First-principles data

According to r2SCAN+D3(BJ), ZnTi4 [I4/mmm] has a D(E) averaged from about 0.4 eV below to about 0.4 eV above EF of 1.130 states/eV per atom.
According to hybrid DFT (HSE06), the (11-20) surface of Co2AuCu3Sn6 [P312] (10.6 Å film) (remark: doubtful: it includes the strain energy of another functional's geometry) has a surface energy of 1.06 J/m².